First-principles data

Ta2Mo in P-3m1 / MACE-MPA-0 (machine-learned potential) / formation enthalpy: -0.1 eV/atom